Cu5As in Cmme
functional: r2SCAN meta-GGA
shortest Cu–Cu bond length: 2.50 Å
nearest-neighbour Cu–As distance: 2.58 Å

Mg2PdAg5 in Pbam
functional: r2SCAN meta-GGA
nearest-neighbour Mg–Pd distance: 2.76 Å
shortest Ag–Ag bond length: 2.84 Å

RbCuIn$_{2}$Br$_{8}$ in R$\bar{3}$, rhombohedral
functional: r²SCAN+rVV10
nearest-neighbour In–Br distance: 2.53 Å
nearest-neighbour Cu–Br distance: 2.65 Å
nearest-neighbour Rb–Br distance: 3.86 Å

LaZn$_{3}$Al in I4mm, tetragonal
functional: r2SCAN meta-GGA
nearest-neighbour Zn–Al distance: 2.52 Å
shortest Zn–Zn bond length: 2.54 Å
nearest-neighbour La–Al distance: 3.32 Å

IrGaB in Cmcm, orthorhombic
functional: r2SCAN meta-GGA
shortest B–B bond length: 2.03 Å
nearest-neighbour Ir–B distance: 2.14 Å
nearest-neighbour Ir–Ga distance: 2.73 Å

Y$_{5}$PdAg$_{4}$ in P4/mmm, tetragonal
functional: r2SCAN meta-GGA
nearest-neighbour Y–Pd distance: 3.05 Å
nearest-neighbour Y–Ag distance: 3.13 Å

Pt$_{3}$Te$_{8}$ in R$\bar{3}$, rhombohedral
functional: r²SCAN+rVV10
nearest-neighbour Pt–Te distance: 2.67 Å

RbMnAcBr6 in P-31c
functional: r²SCAN+U+rVV10
nearest-neighbour Mn–Br distance: 2.71 Å
nearest-neighbour Ac–Br distance: 3.04 Å
nearest-neighbour Rb–Br distance: 3.37 Å

Mg$_{3}$Rh$_{2}$Ga$_{7}$ in C2/c, monoclinic
functional: r2SCAN meta-GGA
nearest-neighbour Rh–Ga distance: 2.45 Å
nearest-neighbour Mg–Rh distance: 2.67 Å

Na$_{4}$Tm$_{3}$ScTe$_{8}$ in R$\bar{3}$m, rhombohedral
functional: r²SCAN+rVV10
nearest-neighbour Sc–Te distance: 2.97 Å
nearest-neighbour Tm–Te distance: 3.03 Å
nearest-neighbour Na–Te distance: 3.18 Å

K2AgGaF6 in Fm-3m
functional: r2SCAN meta-GGA
nearest-neighbour Ga–F distance: 1.89 Å
nearest-neighbour Ag–F distance: 2.36 Å
nearest-neighbour K–F distance: 3.02 Å

CoMnO4 in C2/c
functional: r²SCAN+U
nearest-neighbour Co–O distance: 1.85 Å
nearest-neighbour Mn–O distance: 1.90 Å